{"compound": "SnSr4GeO8", "space_group": "C2/m, no. 12", "method": "GGA-PBEsol", "remark": "doubtful", "hole mass (harmonic mean over directions) [m_e]": 1.408}
{"compound": "ordered AlAs0.6P0.4", "space_group": "R3m, no. 160", "method": "r²SCAN", "hole mass (harmonic mean over directions) [m_e]": 0.318}
{"compound": "Zn2CdCaTe4", "space_group": "P-4m2, no. 115", "method": "mTASK", "hole mass (harmonic mean over directions) [m_e]": 0.744}
{"compound": "OsSb4", "space_group": "C2221", "method": "TPSS", "hole mass (harmonic mean over directions) [m_e]": 0.763}
{"compound": "GaAlLi2Se4", "space_group": "I-4, no. 82", "method": "SOGGA11", "hole mass (harmonic mean over directions) [m_e]": 0.638}
{"compound": "KNaCdS2", "space_group": "P2/c", "method": "GGA-PBEsol", "remark": "doubtful", "hole mass (harmonic mean over directions) [m_e]": 2.493}
{"compound": "TaMg4PN6", "space_group": "Cm, no. 8", "method": "optPBE-vdW", "hole mass (harmonic mean over directions) [m_e]": 1.717}
{"compound": "HgCd2Be2Te5", "space_group": "R3m, no. 160", "method": "r²SCAN", "hole mass (harmonic mean over directions) [m_e]": 0.232}
{"compound": "Ge4O2SBr2", "space_group": "C2/m, no. 12", "method": "r²SCAN", "hole mass (harmonic mean over directions) [m_e]": 0.482}
{"compound": "K2CaZn2Te4", "space_group": "C2/m", "method": "mTASK", "remark": "doubtful", "hole mass (harmonic mean over directions) [m_e]": 0.654}
{"compound": "TaMg2N3", "space_group": "C2/m, no. 12", "method": "optB88-vdW", "hole mass (harmonic mean over directions) [m_e]": 0.558}
{"compound": "ScSiTe3", "space_group": "P-31m, no. 162", "method": "rVV10", "hole mass (harmonic mean over directions) [m_e]": 0.321, "shear modulus (Hill average) [GPa]": 16.65, "Young's modulus (Hill average) [GPa]": 41.69, "elastic constant C11 [GPa]": 74.88, "elastic constant C12 [GPa]": 19.05}